First-principles data

Task: estimate the r²SCAN+rVV10 result for a randomly mixed alloy of Te0.627S0.373 in No. 152.
Answer: heat of formation 0.06 eV/atom

Task: estimate the r²SCAN with HSE06 band edges result for Er on Zn's site in Zn8TeSe7 in F-43m (site 16e at 0.62 0.62 0.62) (remark: 4f levels left out).
Answer: E(0/1+) - E_VBM 2.10 eV and donor ionization energy (0/1+) 0.02 eV

Task: estimate the HSE06 result for the (001) surface of Ba2BS6 in P21/c (ending in Ba over S and S, from the bulk band edges).
Answer: E_vac − E_VBM 5.37 eV

Q: What does r²SCAN give for a randomly mixed alloy of Co1.5Fe0.5B in No. 140?
A: The heat of formation is -0.20 eV/atom.

Q: What does r²SCAN give for a randomly mixed alloy of Ru0.25Re0.75 in No. 194?
A: The V/N is 14.4 Å³ per atom.

Task: estimate the PBE0 result for the Nb_Hf-Ba_Hf complex in monoclinic HfO2.
Answer: association energy ((Ba_Hf-Nb_Hf) (q = -1) formed from Ba_Hf (q = -2) + Nb_Hf (q = +1), isolated defects minus complex) 0.75 eV, association energy ((Ba_Hf-Nb_Hf) (q = -2) formed from Ba_Hf (q = -2) + Nb_Hf (q = 0), isolated defects minus complex) 0.24 eV and association energy ((Ba_Hf-Nb_Hf) (q = -3) formed from Ba_Hf (q = -2) + Nb_Hf (q = -1), isolated defects minus complex) -0.30 eV

Q: What does r²SCAN with HSE06 band edges give for a Mg_Dy center in double perovskite Sr2DyNbO6 (in the growth that favours it most)?
A: The defect formation energy E^f for a mid-gap Fermi level is -0.02 eV.

Q: What does r²SCAN with HSE06 band edges give for a Mg_Li center in lithium copper oxide (LiCuO) in No. 139?
A: The E(0/1+) - E_VBM is 2.13 eV and the donor ionization energy (0/1+) is 0.16 eV.

Task: estimate the HSE06 result for the (10-14) facet of barium manganese platinum oxide (Ba3Mn2PtO9) in No. 166 (terminated by a half layer of Mn2O2 over 2 O, from the bulk band edges).
Answer: electron affinity χ 3.46 eV

Q: What does r²SCAN+rVV10 give for ZnPSeS2 in C2/m?
A: The exfoliation energy per unit area is 16.1 meV Å⁻², the energy per atom required to isolate a layer from the bulk is 51 meV atom⁻¹, the exfoliation energy from a more stable stacking is 16.6 meV Å⁻² and the ionization potential of the 2D sheet is 6.10 eV.

Task: estimate the r²SCAN+U result for the (001) surface of LuWO4 in P2/c (ending in half a plane of O over half a plane of O and O).
Answer: perpendicular relaxation of the outermost oxygen atoms away from the slab's central plane -0.28 Å

Q: What does r²SCAN+rVV10 give for the (001) facet of lanthanum scandium carbide (LaScC) in No. 59 (terminated by La over C)?
A: The cleavage energy per unit area is 70.7 meV Å⁻² and the scalar surface stress ½ Tr f (positive if tensile) is 0.9 N/m.